{"formula": "monoclinic titanium molybdenum carbide Ti3MoC4", "sg": "C2/m", "xc": "r2SCAN+D3(BJ)", "atomic volume [Å³ per atom]": 10}